crystal & space group & system & functional & remark & result \\
\hline
amorphous InGaZnO4 of low density (4.75 g/cm³) & - & O atom (of those within 4 Å) whose 1s level changes most at an O vacancy (charge +2) & LAK ΔSCF on r2SCAN geometries & not checked against measurements; a learned potential made the glass; without the cell's charged background, about 0.2 eV higher per unit of positive charge; some sites aren't minima in HSE06; some sites include a lasting rearrangement of the glass & core-level O 1s binding-energy shift (relative to its element's mean in the defect-free film, mean over 36 sites) 0.52 eV; core-level O 1s binding-energy shift (relative to its element's mean in the defect-free film, lowest of 36 sites) -0.26 eV; core-level O 1s binding-energy shift (relative to its element's mean in the defect-free film, highest of 36 sites) 1.17 eV; core-level O 1s binding-energy shift (relative to its element's mean in the defect-free film, mean over the 5 sites where it's bonded to 2 In and 1 Ga) 0.26 eV \\
amorphous In-Ga-Zn oxide (In:Ga:Zn = 3:2:1) & - & O atom (neighbours Zn at 1.94 Å (which has 4 O), Zn at 1.95 Å (4 O), In at 2.15 Å (4 O), In at 2.46 Å (6 O); 2.62 Å from the defect) at an O vacancy holding one H (charge -1; as H on metal; the missing O was bonded to 1 In, 1 Ga and 1 Zn; nearest metals Zn at 1.9 Å, Ga at 1.9 Å, In at 2.2 Å, Ga at 3.2 Å and In at 3.7 Å) & HSE06 ΔSCF on r2SCAN geometries & not checked against measurements; a learned potential made the glass; metals trap two of the electrons, and in HSE06 such forms are almost never as stable as charge +1; without the cell's charged background, about 0.2 eV higher per unit of positive charge & core-level O 1s binding-energy shift (relative to its element's mean in the defect-free film) -0.89 eV \\
β-Ga2O3 & C2/m & Al on Ga's site next to Li on Ga's site, charge -2, on the Ga site with 6 O at 1.94 to 2.07 Å, atom: O with 1 Ga at 1.79 Å, 1 Al at 1.80 Å and 1 Li at 2.03 Å, 1.8 Å from the defect & PBEsol ΔSCF on r2SCAN geometries & such values missed their lab check & core-level O 1s binding-energy shift (relative to the same site in the perfect crystal) -1.67 eV; core-level O 1s binding-energy shift (relative to the mean over O's sites in the perfect crystal) -1.89 eV \\
In-Ga-Zn oxide (amorphous, 2:1:1 metal atomic ratio) & - & O atom (of a hydroxyl; neighbours Zn at 2.04 Å (which has 4 O), In at 2.19 Å (5 O), In at 2.48 Å (6 O); H at 0.981 Å; 0.98 Å from the defect) at interstitial H (charge -1; as a hydroxyl; nearest metals Zn at 2.6 Å, In at 2.7 Å, In at 3.0 Å, In at 3.1 Å and In at 3.1 Å) & LAK ΔSCF on r2SCAN geometries & a learned potential made the glass; metals trap two of the electrons, and in HSE06 such forms are almost never as stable as charge +1; includes a lasting rearrangement of the glass; without the cell's charged background, about 0.2 eV higher per unit of positive charge & core-level O 1s binding-energy shift (relative to its element's mean in the defect-free film) 1.55 eV \\
In-Ga-Zn oxide (amorphous, 2:1:3 metal atomic ratio) & - & O atom (neighbours Ga at 1.85 Å (which has 4 O), Zn at 1.93 Å (4 O), Zn at 1.98 Å (4 O); 2.48 Å from the defect) at an O vacancy holding one H (charge -1; as H on metal; the missing O was bonded to 2 In and 1 Ga; nearest metals In at 1.9 Å, Ga at 1.9 Å, In at 2.4 Å, Zn at 2.6 Å and Zn at 3.3 Å) & r2SCAN ΔSCF & not checked against measurements; a learned potential made the glass; it may ionize in a larger cell; metals trap two of the electrons, and in HSE06 such forms are almost never as stable as charge +1; without the cell's charged background, about 0.2 eV higher per unit of positive charge & core-level O 1s binding-energy shift (relative to its element's mean in the defect-free film) -0.09 eV \\
amorphous ternary oxide containing indium and zinc in a mole ratio of 2 to 1 & - & O atom (neighbours In at 2.13 Å (which has 6 O), In at 2.13 Å (4 O), In at 2.17 Å (5 O), In at 2.39 Å (6 O); 2.36 Å from the defect) at an O vacancy (charge 0; the missing O was bonded to 3 In; nearest metals In at 1.6 Å, In at 2.0 Å, In at 2.1 Å, Zn at 3.6 Å and Zn at 3.6 Å) & HSE06 ΔSCF on r2SCAN geometries & not checked against measurements; a learned potential made the glass & core-level O 1s binding-energy shift (relative to its element's mean in the defect-free film) 0.05 eV \\
a-SiO$_2$ between two TaN(001) contacts (4.0 extra O/nm²) & - & added O atom (bonded to 5 Ta at 2.18 to 2.59 Å; in the electrode's outer plane) at O on N's site (in the electrode's outer plane) in a stack & r2SCAN ΔSCF & atoms' shifts narrowly missed their lab check; one small model of the interface; the shift's zero is unsure by a few tenths of an eV & core-level O 1s binding-energy shift (relative to the mean line 3 to 5.5 Å from the metal in the amorphous SiO2 without the defect) -1.33 eV \\
SiO$_2$ layer on the (1$\bar{1}$00) surface of GaN & - & O atom (bonded to 1 H at 0.97 Å, 1 Si at 1.67 Å and 1 Ga at 2.05 Å; bonded to the added H; 1.0 Å into the amorphous SiO2 from the interface) at an N vacancy with added 2 H (charge +3; 0.3 Å into the amorphous SiO2 from the interface) in a stack & PBEsol ΔSCF on HSE06 geometries & atoms' shifts narrowly missed their lab check; one small model of the interface; atoms move off their sites; the passivant doesn't stay bonded at the defect; a lower structure may be missing & core-level O 1s binding-energy shift (relative to the mean line inside the amorphous SiO2 without the defect) 2.97 eV; initial-state part of the O 1s shift (relative to the mean line inside the amorphous SiO2 without the defect) 3.55 eV; final-state (screening) part of the O 1s shift (relative to the mean line inside the amorphous SiO2 without the defect) -0.58 eV \\
amorphous HfO2 with 6.7 F per nm² & - & O atom (bonded to C, and to Hf of the surface; accepting an H bond from O) of intact adsorbed acetylacetone (enol), coverage 0.84 per nm² & r2SCAN ΔSCF on r2SCAN+rVV10 geometries & not checked against measurements; one small patch, and a learned potential made the glass; the surface is metastable, as it has a lower form & core-level O 1s binding-energy shift (relative to O bonded to C in gaseous Hacac) 1.19 eV; initial-state part of the O 1s shift (relative to O bonded to C in gaseous Hacac) 2.44 eV; final-state (screening) part of the O 1s shift (relative to O bonded to C in gaseous Hacac) -1.25 eV \\
amorphous HfO$_2$ on single-layer WSe$_2$ & - & O atom (bonded to 1 H at 0.97 Å and 2 Hf at 2.11 to 2.16 Å; bonded to the added H; 0.8 Å into the amorphous HfO2 from the interface) at a Se vacancy with added 2 H (charge +2; 1.3 Å into the monolayer WSe2 from the interface) in a stack & PBEsol ΔSCF on HSE06+D3(BJ) geometries & atoms' shifts narrowly missed their lab check; one small model of the interface & core-level O 1s binding-energy shift (relative to the same atom without the defect) 2.32 eV; initial-state part of the O 1s shift (relative to the same atom without the defect) 1.64 eV; final-state (screening) part of the O 1s shift (relative to the same atom without the defect) 0.68 eV \\
amorphous ternary oxide containing indium and gallium in a mole ratio of 1 to 5 & - & O atom (neighbours Ga at 1.88 Å (which has 5 O), Ga at 1.89 Å (5 O), Ga at 1.98 Å (4 O); 2.93 Å from the defect) at an O vacancy (charge 0; the missing O was bonded to 3 Ga; nearest metals Ga at 1.4 Å, Ga at 1.7 Å, Ga at 2.8 Å, Ga at 3.1 Å and Ga at 3.3 Å) & r2SCAN ΔSCF & not checked against measurements; a learned potential made the glass; includes a lasting rearrangement of the glass & core-level O 1s binding-energy shift (relative to its element's mean in the defect-free film) -1.10 eV \\
nitrided SiO$_2$/4H-SiC (polar faces) & - & O atom (bonded to 2 Si at 1.59 to 1.60 Å with an angle of 138°; 4.8 Å from the defect's centre; 5.1 Å into the amorphous SiO2 from the interface at the Si face (0001) of 4H-SiC) at an O vacancy (charge 0; 2.3 Å into the amorphous SiO2 from the interface at the C face (000-1) of 4H-SiC) in a stack & PBEsol ΔSCF on HSE06 geometries & atoms' shifts narrowly missed their lab check; one small model of the interface & core-level O 1s binding-energy shift (relative to the mean line inside the amorphous SiO2 without the defect) -0.20 eV; initial-state part of the O 1s shift (relative to the mean line inside the amorphous SiO2 without the defect) -0.23 eV; final-state (screening) part of the O 1s shift (relative to the mean line inside the amorphous SiO2 without the defect) 0.03 eV \\